Computed values

Compound, Symmetry, Case, Functional, E_surf [J/m2]
Al12Pb, I4/mmm, (321)-oriented surface, DFT (r2SCAN), 0.85